According to r2SCAN+rVV10 with HSE06 band edges, InAs(100) (F-43m) covered by SnF3(100) (Fm-3m) has a valence band offset E_v(SnF3) − E_v(InAs) of -3.22 eV and a conduction band offset E_c(SnF3) − E_c(InAs) of 0.456 eV.

According to r2SCAN+rVV10 with HSE06 band edges, SrTiO3(100) (Pm-3m) covered by SrMg2Sb2(0001) (P-3m1) has a valence band offset E_v(SrMg2Sb2) − E_v(SrTiO3) of 3.22 eV and a conduction band offset E_c(SrMg2Sb2) − E_c(SrTiO3) of 1.18 eV.

At the r2SCAN+rVV10 level, the fluorite-type BaF2(111)/Ir(001) interface (remark: this method failed a lab check: a work of adhesion's change between two substrates) shows an ideal work of separation (W_sep) of 0.700 J/m2, an effective work of adhesion min(W_sep, 2γ_metal) of 0.700 J/m2 and a contact angle (CA) of 143 deg.

At the HSE06 with r2SCAN's spin-orbit shift level, a MoSi2N4/Sb2Te2Se heterobilayer shows a calculated bandgap of Sb2Te2Se of 0.762 eV and a calculated bandgap of MoSi2N4 of 2.40 eV.

At the r2SCAN+rVV10 with HSE06 band edges level, ZnSiAs2(100) (I-42d) covered by SrO(100) (Fm-3m) shows a valence band offset E_v(SrO) − E_v(ZnSiAs2) of -1.66 eV and a conduction band offset E_c(SrO) − E_c(ZnSiAs2) of 1.43 eV.

According to r2SCAN+rVV10, Cmc21 Bi2SiO5(110) on I-42d CuInS2(110) has a separation work of 1.05 J/m2, a shortest film–substrate distance of 2.10 angstrom and a dipole potential step across the interface of -1.74 eV.

According to r2SCAN+rVV10, the NaI(110) (Fm-3m)/ZnS(110) (F-43m) interface has a separation work of 0.363 J/m2, a shortest film–substrate distance of 2.68 angstrom and a dipole potential step across the interface of -1.14 eV.

According to r2SCAN+rVV10, the Sn(100) (I4_1/amd)/HfSi(001) (Pnma) interface has a separation work of 1.72 J/m2, a shortest film–substrate distance of 2.73 angstrom and a contact potential of 0.305 eV.

At the r²SCAN level, BPd2 (space group Pnnm) shows a compression modulus of 185 GPa.

At the r2SCAN+rVV10 with HSE06 band edges level, SiS2(010) (Ibam) covered by SiB3(110) (Imma) shows a valence band offset E_v(SiB3) − E_v(SiS2) of 1.59 eV and a conduction band offset E_c(SiB3) − E_c(SiS2) of -0.0935 eV.

At the r2SCAN+rVV10 with HSE06 band edges level, MgSe(100) (Fm-3m) covered by HfGeTe4(010) (Cmc2_1) shows a valence band offset E_v(HfGeTe4) − E_v(MgSe) of 0.649 eV and a conduction band offset E_c(HfGeTe4) − E_c(MgSe) of -1.24 eV.

At the r2SCAN+rVV10 with HSE06 band edges level, Ba3P2O8(0001) (R-3m) covered by Ga2O3(01-12) (R-3c) shows a valence band offset E_v(Ga2O3) − E_v(Ba3P2O8) of -0.646 eV and a conduction band offset E_c(Ga2O3) − E_c(Ba3P2O8) of -3.07 eV.